crystal & system & functional & remark & result \\
\hline
m-HfO$_{2}$ & substitutional carbon on the hafnium site & G₀W₀@r²SCAN + r²SCAN relaxation energies & an unsure finite-size correction; the host's gap may be too narrow; not converged with the cell's size; not checked against measurements & transition level above valence band (-2/-4) 5.19 eV \\
β-Si$_{3}$N$_{4}$ & substitutional osmium on the silicon site, net magnetization 1 μB (q = +1), 0 μB (q = 0) & DFT-r2SCAN & this method missed its lab check & transition level above valence band (+1/0) 1.08 eV; transition level below conduction band (+1/0) 3.90 eV \\
substitutional Os on the Mo site in freestanding 2H-MoTe$_{2}$ monolayer & - & r²SCAN+rVV10 + SOC & such values missed their lab check & transition level above valence band (0/-1) 1.01 eV; transition level below conduction band (0/-1) 0.02 eV; transition level relative to the vacuum level (0/-1) -3.93 eV \\
Se-site Si in free-standing InSe single layer & - & r²SCAN+rVV10 + SOC & such values missed their lab check & transition level above valence band (+2/+1) -0.34 eV; transition level below conduction band (+2/+1) 2.39 eV; transition level relative to the vacuum level (+2/+1) -6.58 eV; transition level above valence band (+1/0) 0.13 eV; transition level below conduction band (+1/0) 1.92 eV; transition level relative to the vacuum level (+1/0) -6.11 eV \\